At the HISS level, O-site vacancy in 2:1 In:Ga amorphous oxide (cation atomic ratio) (Fermi level at the conduction band minimum, against ½O2) (remark: a learned potential made the glass; not checked against measurements; some of its traps are shallow in r2SCAN, and may ionise in a larger cell) shows a standard deviation of the defect formation energy across sites (q = 0) of 0.51 eV.